When Mg at the Σ13 symmetric tilt grain boundary of fcc Cu with boundary plane (320) and tilt axis [001] (substituted for Cu where the boundary is most open, one solute atom per 0.69 nm² of grain boundary) is calculated with r2SCAN meta-GGA (remark: this method missed its lab check), the segregation energy relative to a substitutional site in bulk Cu (negative = favorable segregation) is -0.72 eV.